Computed values

| Crystal | Symmetry | System | Method | Remark | Result |
|---|---|---|---|---|---|
| amorphous Ga2O3 | - | O atom (bonded to 3 Ga; 2.90 Å from the defect) at an O vacancy (charge +2; the missing O was bonded to 4 Ga; nearest metals Ga at 1.9 Å, Ga at 2.1 Å, Ga at 2.4 Å, Ga at 2.6 Å and Ga at 3.1 Å) | HSE06 on r2SCAN geometries | such values missed their lab check; a learned potential made the glass | quadrupole coupling C_Q of ¹⁷O 5.02 MHz |
| M-phase (P21/c) ZrO2 (-101) film with 8 layers of metal ions and vacuum on both sides | - | with 2 × (O replaced by 2 F) on each face per 35 Å² cell | r2SCAN+rVV10 | not checked against measurements | change from the bulk in the spacing between cation layers 1 and 2 (counted from the surface, mean of both faces) -5.2 %; change from the bulk in the spacing between cation layers 2 and 3 (counted from the surface, mean of both faces) 2.4 %; change from the bulk in the spacing between cation layers 3 and 4 (counted from the surface, mean of both faces) -0.7 %; change from the bulk in the spacing between cation layers 4 and 5 (counted from the surface, mean of both faces) -1.2 % |
| a-HfO2 with 6.7 F/nm² | - | ligand transfer F* + AlH(CH3)2 → H* + AlF(CH3)2, which hands H to a top Hf atom (originally bonded to 5 F and 1 O), 1.19 nm² cell | transition-state theory on HSE06-D3(BJ)//r2SCAN+rVV10 | r2SCAN+rVV10 missed its lab check on barriers; a higher saddle may lie on the way; a lower path may exist; one patch of a glass that a learned potential made; the barrier may be largely the molecule's release from another site; the products lie above the transition state; the surface is metastable, as it has a lower form | log10 of the rate constant of crossing the barrier in s⁻¹ (from the adsorbed state, 150 °C) -4.4; log10 of the rate constant of crossing the barrier in s⁻¹ (from the adsorbed state, 250 °C) -1.3; log10 of the rate constant of crossing the barrier in s⁻¹ (from the adsorbed state, 350 °C) 0.8 |
| diamond cubic Si | - | substitutional B dopant complexed with a Mn interstitial, charge +1, spin 5/2, about C3v symmetry, nucleus: Si with 1 B at 2.09 Å and 3 Si at 2.39 Å, 4.3 Å from the atom with the most spin | PBEsol on HSE06 geometries | - | net spin on the atom (in its Voronoi cell) 0.023 electrons |
| quartz (SiO2) | P3_221 | interstitial vanadium diffusion, path: the lowest for long-range travel along one line, charge +2 | r2SCAN | the supercell may bias an open shell's anisotropy; not checked against measurements | lowest principal value of the saddle's elastic dipole less the ground state's orientation average (positive if it expands the crystal) -3.9 eV; middle principal value of the saddle's elastic dipole less the ground state's orientation average (positive if it expands the crystal) -0.8 eV; highest principal value of the saddle's elastic dipole less the ground state's orientation average (positive if it expands the crystal) 4.2 eV |
| IrAl | Pm-3m | F migration by the interstitial mechanism, under 1 bar each of HF and H2, as if the solution stayed dilute and no compound formed | RPBE + harmonic transition-state theory on rescaled r2SCAN geometries and vibrations | not checked against measurements; the real crystal is probably full of vacancies, unlike this ideal one | log10 of the permeability in atoms/(m s) (100 °C) -51.2; log10 of the permeability in atoms/(m s) (400 °C) -20.4; log10 of the permeability in atoms/(m s) (800 °C) -6.1 |
| cleavage of HCl* to Cl* + H* on Rh(111) with a preadsorbed I adlayer of areal density 6.0 nm⁻² | - | 1.01 nm² cell | optB88-vdW//rev-vdW-DF2 | the same calculation in rev-vdW-DF2 missed its lab check on clean surfaces' barriers; any barrier to entering the layer is left out | energy of the transition state relative to the gas-phase reactant -0.27 eV |
| nitrogen substituting for oxygen in amorphous InGaZnO4 generated with a cooling rate of 270 K/ps | - | at an O site originally bonded to Ga at 1.87 Å, Zn at 2.03 Å, Zn at 2.05 Å, In at 2.26 Å, Fermi level at the conduction band minimum, against ½N2 and ½O2 | DD-PBE0 | a learned potential made the glass; not checked against measurements, and a related check on crystals missed; one site in one model | formation energy (charge +1) 6.03 eV; formation energy (charge -1) 2.94 eV |
| Mo2NiB2 | Immm | r2SCAN structure, axes a < b < c | HSE06 + Boltzmann transport with a constant mean free path | not checked against measurements | transverse orbital magnetoresistance Δρ/ρ (averaged over three axes, with field times mean free path at 100 T nm) 3.1 %; transverse orbital magnetoresistance Δρ/ρ (averaged over three axes, with field times mean free path at 1000 T nm) 71 %; longitudinal orbital magnetoresistance Δρ/ρ (averaged over three axes, with field times mean free path at 100 T nm) 1.4 %; longitudinal orbital magnetoresistance Δρ/ρ (averaged over three axes, with field times mean free path at 1000 T nm) 25 % |
| bare amorphous Al2O3 | - | surface O atom (bonded to 2 Al; 0.9 Å below the surface's top heavy atom) | r2SCAN+rVV10 | one small patch, and a learned potential made the glass | shortest bond length O-Al 1.68 Å; longest bond length O-Al 1.69 Å |
| amorphous Ga-Zn oxide (Ga:Zn = 5:1) | - | O atom (bonded to 1 Ga and 3 Zn; 3.81 Å from the defect) at interstitial H (charge -1; as H on metal; nearest metals Ga at 1.6 Å, Ga at 2.4 Å, Ga at 2.9 Å, Ga at 3.0 Å and Zn at 3.1 Å) | r2SCAN | not checked against measurements; a learned potential made the glass; usually not the lowest form at this charge; without the cell's charged background, about 0.2 eV higher per unit of positive charge; with the core hole its sign may differ | initial-state O 1s binding-energy shift (relative to its element's mean in the defect-free film) 0.11 eV; initial-state O 1s binding-energy shift (relative to the same atom without the defect) 0.02 eV |
| wet-etch step in which NH3 in water breaks the Ge-Si bond of the SiGe cluster model Ge(SiH3)(OH)2-SiH3 | - | 3 further explicit waters, etchant at 1 mol/L, direct path with no adduct | ωB97M-V/C-PCM//B3LYP-D4 | this method missed its lab check; the change with temperature is unreliable; ωB97M-V's barriers for Ge and SiGe are far above those from measured etch rates | log10 of the Eyring rate per bond in s⁻¹ (80 °C, 1 mol/L of etchant) -10.3 |
| rutile SnO2 | - | Fe interstitial | r2SCAN | a lower state may be missing | unpaired electrons (charge +4) 2; unpaired electrons (charge +3) 5; unpaired electrons (charge +2) 4; local moment on the Fe atom (charge +4, in its PAW sphere) 1.81 μB; local moment on the Fe atom (charge +3, in its PAW sphere) 4.06 μB; local moment on the Fe atom (charge +2, in its PAW sphere) 3.55 μB |
| gaseous NiCp2 | - | name: bis(cyclopentadienyl)nickel | B2GP-PLYP-D3(BJ)//ωB97X-D3(BJ) | spin-contaminated | vertical ionization energy 6.96 eV |
| gas-phase reaction SiF3(NHtBu) → SiF3(NH2) + Me2C=CH2 | - | - | PBE0-D3(BJ) | not checked against measurements | reaction enthalpy at 298 K 71.8 kJ/mol; reaction entropy at 298 K and 1 bar 185 J/(mol K) |
| cod adsorbed on Pt(111) | - | cod: 1,5-cyclooctadiene | r2SCAN+rVV10//rev-vdW-DF2 | the same calculation in rev-vdW-DF2 missed its lab check on binding energies | harmonic free energy of adsorption at 10 Pa (200 °C) -1.25 eV; harmonic free energy of adsorption at 10 Pa (300 °C) -0.94 eV; harmonic free energy of adsorption at 10 Pa (400 °C) -0.63 eV |